Calculated properties

Within HSE06 hybrid DFT, Bi_S in stibnite (antimony sulfide) (4c Wyckoff site, 3 Sb neighbors, mean distance 2.75 Å) is found to have a nearest-neighbour Bi–S distance, charge state +1 of 2.57 Å, a distance of the Bi atom from the lattice site, charge +1 of 0.72 Å, a nearest-neighbour Bi–Sb distance, charge state -1 of 2.89 Å and a distance of the Bi atom from the lattice site, charge -1 of 0.27 Å.